CoNi₆Sb in P4/mmm, No. 123, +0.5% biaxial strain in the (110) plane by r²SCAN → density of states within about 0.2 eV of the Fermi energy 0.922 states/eV per atom, spin polarization around the Fermi energy -64.87 %, largest on-site spin moment 2.088 μB, energy difference ΔE with respect to the unstrained lattice 0.537 meV/atom, avg. in-plane stress (+ = tension) 1.675 GPa